crystal & space group & case & measured & functional & remark & result \\
\hline
CaNiIn2 & Cmcm & (001) surface, ending in In over CaNi & - & DFT-r2SCAN & - & half the trace of the surface stress tensor (tensile positive) 0.8 N/m \\
CeRu2B2 & Fddd & (001) surface, ending in Ru over CeB2 & - & DFT-r2SCAN & - & half the trace of the surface stress tensor (tensile positive) 0.0 N/m \\
beta-Si₃N₄ & P6₃/m, no. 176 & C on the N site neighboring P on the Si site & - & DFT-r2SCAN & - & trap level Et − Ev (2+/+) -0.47 eV; trap level Et − Ev (+/0) 0.49 eV; trap level Et − Ev (0/2-) 4.12 eV \\
barium indium iridium oxide Ba₄InIr₃O₁₂ & C2/m, no. 12 & (110) surface, Ba-terminated, with O, 2 O, BaO and 2 O beneath & - & DFT-r2SCAN & - & work function 3.29 eV \\
copper cadmium vanadium oxide CuCdVO₄ & Cmcm, no. 63 & (100) surface, O-terminated, with CuCdVO₂ beneath, from the bulk band edges & - & DFT-r2SCAN & - & conduction band minimum below the vacuum level 3.85 eV \\
strontium gallium tantalum oxide SrGaTaO₅ & C2/c, no. 15 & Fe on the Ta site, in the growth that favours it most & - & r2SCAN with HSE06 band edges & - & defect formation energy at mid-gap 1.33 eV \\
hafnium oxide HfO₂ & Pca2₁, no. 29 & Pd interstitial migration, polar orthorhombic, 2+ charge state & - & DFT-r2SCAN & - & migration energy along [0 0 1] 2.02 eV; upper limit on E_mig for (0 1 0) in-plane diffusion 2.12 eV; activation barrier for 3D migration (upper bound) 3.79 eV \\
bixbyite In2O3 & Ia-3 & B on In's site, site 24d at 0.28 0 0.25, in the growth that favours it most & - & r2SCAN with HSE06 band edges & - & defect formation energy at mid-gap 2.69 eV \\
cobalt silicide CoSi₂ & Cmce, no. 64 & (001) surface, Si-terminated, with 2 Co beneath & CoSi2 (Fm-3m): work function 4.4 eV & DFT-r2SCAN & - & work function 4.61 eV \\
AgIn0.75Ga0.25Te2 & I-42d & random alloy & - & r2SCAN+rVV10 & - & cell volume per atom 32.6 A^3/atom \\
rock-salt HfN & - & - & formation enthalpy -88.2 kcal/mol (B1, 298 K) & DFT-r2SCAN & - & formation energy from the elements -1.88 eV atom⁻¹ \\
CaNiGa₆ intermetallic & P4/mmm, no. 123 & (001) surface, Ca-terminated, with Ga beneath & - & DFT-r2SCAN & - & work function 2.67 eV \\
SrFeF5 & P21/c & (010) surface, ending in half a plane of F over F & - & r2SCAN+U & - & position of filled surface states above the valence band edge 0.61 eV; bulk CBM minus lowest unoccupied surface-state energy 0.37 eV; half the trace of the surface stress tensor (tensile positive) 0.8 N/m \\
calcium aluminum tin oxide Ca₂Al₂Sn₂O₉ & Pbcn, no. 60 & N on the O site, site 4c at 0 0.47 0.25 & - & r2SCAN with HSE06 band edges & - & trap level Et − Ev (+/0) 1.28 eV; donor ionization energy (+/0) 3.55 eV; acceptor ionization energy (0/-) 2.90 eV; trap depth Ec − Et (0/-) 1.94 eV \\
CrOF & Pmmn, no. 59 & - & - & r2SCAN+U+rVV10 & - & monolayer thickness t (top to bottom atomic plane) 4.19 Å; d_interlayer (bulk) 5.54 Å; minimum interatomic separation between neighbouring layers 2.79 Å \\
ScₓY₁₋ₓVO₄ (x = 0.75) & I4₁/amd, no. 141 & random-alloy phase & - & DFT-HSE06 & - & calculated band gap including spin-orbit coupling 4.22 eV; calculated Eg bowing factor 0.16 eV \\
MgZn2O3 & Imm2 & interstitial Zn & - & r2SCAN with HSE06 band edges & further charges may be stable & unpaired electron count at charge +2 0.00; unpaired electron count at charge +1 1 \\
B1 RbH & - & Na on the Rb site & - & DFT-HSE06 & - & trap level Et − Ev (2+/0) 1.49 eV; trap depth Ec − Et (2+/0) 2.41 eV \\
YP₃O₉ & P2₁/m, no. 11 & (001) surface, YO-terminated, with O and 2 O beneath, from the bulk band edges & - & DFT-r2SCAN & - & conduction band minimum below the vacuum level 0.62 eV \\
GaAl3P4 & P-43m & Al vacancy & - & DFT-HSE06 & - & emission FWHM at 300 K for hole capture in charge state -2 0.28 eV \\
Y₂CuS₂O₁₄Te₂ & P1̄, no. 2 & (011) surface, terminated by half a layer of O, with half a layer of S₂O₂, O, half a layer of O and Y beneath & - & DFT-r2SCAN & - & half the trace of the surface stress tensor (tensile positive) 0.5 N/m \\
Zn₂GeSiN₄ & I4̄, no. 82 & excess electron self-trapped as a small polaron & - & DFT-r2SCAN & no self-trapped carrier was found & polaron binding energy 0.00 eV \\
2H-WS₂ & P6₃/mmc, no. 194 & As interstitial defect & - & r2SCAN+rVV10 with HSE06 band edges & - & unpaired electron count at charge +2 1; unpaired electron count at charge -1 0.00 \\
rutile SnO2 & P42/mnm & Nb on Sn's site next to a vacancy of O & - & DFT-r2SCAN & - & lowest calculated energy vs. the NN pair (charge +3, separation 3.61 Å) -0.08 eV; lowest calculated energy vs. the NN pair (charge +3, separation 3.81 Å) 0.10 eV; lowest calculated energy vs. the NN pair (charge +3, separation 4.26 Å) -0.10 eV; lowest calculated energy vs. the NN pair (charge +3, separation 4.67 Å) 0.01 eV; lowest calculated energy vs. the NN pair (charge +3, separation 4.83 Å) -0.10 eV \\